Within r²SCAN+rVV10, 4H SiC(101̄0) with a Nb₂C(100) [Pnma] overlayer (remark: this method failed a lab check: work of separation) is found to have an interface separation energy of 3.82 J/m². Within r²SCAN+rVV10, CaGeN₂(001) [I4̄2d] with a GaP(100) [F4̄3m] overlayer is found to have an interface separation energy of 3.15 J/m², a shortest interfacial contact distance of 1.99 Å and an interface dipole of 2.54 eV. CuAl on top of AlGaN₂(0001) was studied in r²SCAN, where its interface energy equals 1.52 J/m². platinum contact on GaAs, Pt(001)/GaAs(001), with antimony on the arsenic site at the interface (1.56 × 10¹⁴ atoms per square centimeter) was studied in r²SCAN (remark: an idealized interface; this method failed its lab check on Si and Ge), where its impurity segregation energy (interface minus bulk GaAs) equals -0.33 eV and its electron Schottky barrier height shift, doped minus undoped equals 0.05 eV.